- tetragonal O4Se6Si5 (I-4, #82): PBEsol's harmonic phonons band-gap ZPR (fixed lattice) -347 meV, ΔE_g(300 K) at fixed lattice parameters -564 meV